* orthorhombic ZnZr₃O (Cmcm): DFT (PBEsol) bulk modulus 145 GPa
* hexagonal TaLaSi₃ (P6₃/mmc): PET-OMAD-S (machine-learned potential) bulk modulus 124 GPa
* tetragonal Ga₂CaSiN₄ (I4̄2m): DFT (PBEsol) bulk modulus 152 GPa
* tetragonal AlPd₃ (I4/mcm): DFT (PBEsol) bulk modulus 186 GPa
* V3CrRu4 (Im-3m): DFT (PBEsol) bulk modulus 267 GPa
* rhombohedral CoFe₄Mn₂ (R3m): MEAM (force field) bulk modulus 169 GPa
* monoclinic HfZnMgO₄ (Cm): MACE-MPA-0 (machine-learned potential) bulk modulus 144 GPa
* Ag2BrCl3 (Pm): rVV10 bulk modulus 26 GPa
* tetragonal YbHBr (P4/nmm): DFT (PBEsol) bulk modulus 23 GPa
* orthorhombic Zn₆Hg₄Cd₂Te₉Se₃ (Fmm2): Stillinger-Weber (force field) bulk modulus 52 GPa
* monoclinic AgBaAsTe₃ (P2₁/m): PET-OMAD-S (machine-learned potential) bulk modulus 29 GPa
* tetragonal Au₄TiMg (P4/mmm): PET-OMAD-S (machine-learned potential) bulk modulus 135 GPa
* orthorhombic Ca₂MnO₄ (dicalcium manganate) (Pbam): DFT (PBEsol) bulk modulus 134 GPa
* orthorhombic TiHfSi (Pnma): DFT (PBEsol) bulk modulus 150 GPa
* monoclinic VZrNb₂B₃ (Cm): r2SCAN meta-GGA bulk modulus 172 GPa
* tetragonal NiPdCoFe (P4mm): DFT (PBEsol) bulk modulus 215 GPa